Calculated properties

Q: What does r2SCAN+rVV10 give for SiSe (space group Cmc21)?
A: The barrier height for layer gliding is 5.16 meV Å⁻² and the interlayer sliding barrier (at the harder gap if there are two) is 5.16 meV Å⁻².